Calculated properties

According to DFT (r2SCAN), SrGe2F11 in Ima2 (remark: has imaginary modes; without LO-TO splitting) has a top zone-centre optical mode of 714 cm-1.